Computed values

Q: What does r2SCAN give for Hf₃Pt (310) [Pm3̄n]?
A: The surface energy is 2.02 J/m2.

Q: What does r2SCAN give for Ir₂Ga (101̄) [P2/m]?
A: The surface energy is 2.09 J/m2.

Q: What does r2SCAN give for ordered In₀.₂Al₀.₈N (101̄) [P2₁]?
A: The surface energy is 2.20 J/m2.

Task: estimate the r2SCAN+rVV10 result for the (110) surface of Rb4K4Hg3CdTe4 [P4mm].
Answer: surface energy 0.31 J/m2

Q: What does r2SCAN+rVV10 give for the (551) surface of Ba2RuH6 [Fm-3m]?
A: The surface energy is 0.73 J/m2.

Q: What does r2SCAN give for the (20-21) surface of hexagonal ZrP [P63/mmc]?
A: The surface energy is 1.56 J/m2.

Q: What does r2SCAN give for NiGaSi (210) [F4̄3m] (non-spin-polarized)?
A: The surface energy is 1.56 J/m2.

Task: estimate the r2SCAN result for Be₂TeO₅ (100) [C2/c].
Answer: surface energy 0.88 J/m2

Q: What does r2SCAN give for strontium magnesium tantalate (100) [P2₁/c]?
A: The surface energy is 1.40 J/m2.

Q: What does r2SCAN give for MnPd₁₅PS₁₅ (011) [P1]?
A: The surface energy is 1.00 J/m2.

Task: estimate the r2SCAN result for Cr₂GeO₆ (111) [Pnma].
Answer: surface energy 0.74 J/m2

Q: What does r2SCAN give for Zr₃Ta₈C₇ (101̄) [C2/m]?
A: The surface energy is 2.26 J/m2.

Task: estimate the r2SCAN+rVV10 result for Cs₂Cu₂MgI₃Br₃ (101̄) [P2₁/m].
Answer: surface energy 0.16 J/m2

Task: estimate the r2SCAN result for HfNb₁₁N₂₀ (100) [Pm].
Answer: surface energy 1.02 J/m2

Task: estimate the r2SCAN+rVV10 result for K₁₉InSn(CN₂)₁₁ (111) [P1].
Answer: surface energy 0.33 J/m2

Q: What does r2SCAN give for TiTa₂Fe₂CoAs₃ (101) [Imm2] (non-spin-polarized) (remark: may be polar)?
A: The surface energy is 2.20 J/m2.